First-principles data

Compound, Space group, System, Method, Remark, Result
Fe2Co3Ag3, #99, uniaxial [001] strain of -0.75%, DFT-PBE, -, magnetization M 1.29 Bohr magnetons per atom
GeSiO4, #173, -, DFT-PBEsol, -, calculated energy band gap 4.21 eV
minrecordite CaZnC2O6, -, -, AM05, doubtful: it includes the strain energy of another functional's geometry, formation energy per atom -1.84 eV per atom
Sc3InN4, #12, -, MACE-MPA-0 (machine-learned potential), -, formation energy per atom -1.40 eV per atom